First-principles data

Crystal; Symmetry; Method; Remark; Energy of mixing from Cd2Zn2S3Se and Mg2Zn2S3Se in the Cmm2 structure [meV/atom]
monoclinic Cd1 Mg1 S3 Se1 Zn2; Cm; revTPSS; doubtful: it includes the strain energy of another functional's geometry; 0.059